At the PBE level, α′-Ag3In(111) surface (space group Pm-3m) (7.3 Å thin film) shows a density of states within about 0.2 eV of the Fermi level of 0.452 states/eV per atom.
At the PBEsol level, CoNiRu(010) surface (space group Imm2) (7.1 Å thin film) shows a density of states within about 0.2 eV of the Fermi level of 1.769 states/eV per atom.